First-principles data

PBEsol gives the point defect $\mathrm{V_{Al}}^{0}$ (next to 4 Al, 4 Pt and 4 W) in tetragonal WPtAl [No. 119] (supercell size: 24 atoms) a density of states within about 0.4 eV of the Fermi level of 0.555 states/eV per atom.
SOGGA gives hexagonal ZrRu$_{6}$P$_{4}$ [No. 187] a density of states within about 0.4 eV of the Fermi level of 0.390 states/eV per atom.